Compound & Space group & Theory & Result \\
\hline
NaRuS2 & P-3m1 & HSE06 & shear modulus (Hill average) 27.27 GPa; Young's modulus (Hill average) 72.88 GPa; elastic constant C11 128.3 GPa; elastic constant C12 91.13 GPa; elastic constant C13 34.81 GPa; elastic constant C33 108.8 GPa \\
Zr$_2$PtNiSi$_2$ & R3m, No. 160 & PET-OMat-S (machine-learned potential) & shear modulus (Hill average) 76.34 GPa; Young's modulus (Hill average) 192.8 GPa; elastic constant C11 233.0 GPa; elastic constant C12 90.96 GPa; elastic constant C13 81.22 GPa; elastic constant C33 245.3 GPa \\
MgHfTiAg & P4mm & PET-MAD-S 1.6 (machine-learned potential) & shear modulus (Hill average) 36.73 GPa; Young's modulus (Hill average) 95.13 GPa; elastic constant C11 142.8 GPa; elastic constant C12 22.39 GPa; elastic constant C13 68.27 GPa; elastic constant C33 92.69 GPa \\
Na$_2$Zn$_2$GeSn & P-6m2, No. 187 & PET-OMat-S (machine-learned potential) & shear modulus (Hill average) 20.12 GPa; Young's modulus (Hill average) 50.86 GPa; elastic constant C11 85.19 GPa; elastic constant C12 21.30 GPa; elastic constant C13 24.78 GPa; elastic constant C33 36.50 GPa \\
Hf3GaC & Pm-3m & PET-OMat-S (machine-learned potential) & shear modulus (Hill average) 67.69 GPa; Young's modulus (Hill average) 175.6 GPa; elastic constant C11 257.6 GPa; elastic constant C12 87.30 GPa; elastic constant C44 58.03 GPa; Poisson's ratio (Hill average) 0.297 \\
YInOTe$_2$ & P4/nmm, No. 129 & MACE-MPA-0 (machine-learned potential) & shear modulus (Hill average) 18.25 GPa; Young's modulus (Hill average) 46.06 GPa; elastic constant C11 95.28 GPa; elastic constant C12 33.91 GPa; elastic constant C13 9.84 GPa; elastic constant C33 35.77 GPa \\
Ni$_3$Cu$_5$ & P4mm, No. 99 & PET-OMat-S (machine-learned potential) & shear modulus (Hill average) 65.76 GPa; Young's modulus (Hill average) 174.2 GPa; elastic constant C11 214.2 GPa; elastic constant C12 139.4 GPa; elastic constant C13 142.2 GPa; elastic constant C33 210.6 GPa \\
Cu2SnS2Se & Cmc21 & PET-OMAD-S+D3(BJ) (machine-learned potential) & shear modulus (Hill average) 22.58 GPa; Young's modulus (Hill average) 61.82 GPa; Poisson's ratio (Hill average) 0.369; longitudinal speed of sound in a polycrystal 4.471 km/s; transverse speed of sound in a polycrystal 2.039 km/s; elastic Debye temperature 252.9 K \\